Calculated properties

Formula & Case & Functional & B-F Wiberg bond order (bond to the leaving group) & Intrinsic atomic orbital charge on the central B [e] & Intrinsic atomic orbital charge on the leaving F [e] & B-O Wiberg bond order (forming bond) \\
\hline
transition state in the aqueous cleavage of the B-F bond of [BF3-F]⁻ by water & 3 further explicit waters, in pure water, direct path with no adduct; at this point: B-O forms and B-F breaks & ωB97M-V/SMD//B3LYP-D4 & 0.12 & 1.14 & -0.65 & 0.18 \\